MnCu$_5$Ge$_2$ (space group Amm2, orthorhombic) by SevenNet-0 (machine-learned potential) (remark: not the ground state) => ΔH$_f$ 0.0 eV/atom